DFT results

* YZr5Ti6Ir6 intermetallic (P-1), dopants close together: SevenNet-l3i5 (machine-learned potential) interaction energy of the pair (negative for attraction) -0.084 eV
* zinc tungsten nitride (ZnW8N9) (R3m), far configuration: r2SCAN+SOC (remark: doubtful: it includes the strain energy of another functional's geometry) interaction energy of the pair (negative for attraction) 0.147 eV
* Cd4Zn3SeS6 (C2), far pair: rev-vdW-DF2 (remark: doubtful: it includes the strain energy of another functional's geometry) interaction energy of the pair (negative for attraction) 0.002 eV
* Y9Cu2Pd22Au3 intermetallic (P1), middle dopant–dopant configuration: r2SCAN (remark: doubtful: the reference from which the result counts may be unsound) interaction energy of the pair (negative for attraction) 0.023 eV
* Y7TaIr6Au2 intermetallic (Imm2), far configuration: HISS (remark: doubtful: it includes the strain energy of another functional's geometry) interaction energy of the pair (negative for attraction) -0.474 eV
* ordered Mg4.5Cd0.5Au3 (P-31m), far configuration: optB88-vdW (remark: doubtful: it includes the strain energy of another functional's geometry) interaction energy of the pair (negative for attraction) -0.014 eV
* Nb7ReRh8 intermetallic (C2/m), far configuration: r2SCAN (remark: doubtful) interaction energy of the pair (negative for attraction) 0.305 eV
* Pd8Al7Ir (P1), close pair: HSE06 (remark: doubtful: it includes the strain energy of another functional's geometry) interaction energy of the pair (negative for attraction) -0.970 eV
* Cu5Ge2P13Si10 (Cm), far configuration: PBEsol interaction energy of the pair (negative for attraction) -0.323 eV
* beryllium selenide (BeSe8) (P1), far configuration: HSE12s (remark: doubtful: it includes the strain energy of another functional's geometry) interaction energy of the pair (negative for attraction) -0.914 eV
* BrO7Pb4 (Imm2), dopants close together: PBEsol (remark: doubtful) interaction energy of the pair (negative for attraction) 1.000 eV
* zinc nickel phosphide (Zn4NiP7) (P1), middle dopant–dopant configuration: SG4 (remark: doubtful: it includes the strain energy of another functional's geometry) interaction energy of the pair (negative for attraction) -0.834 eV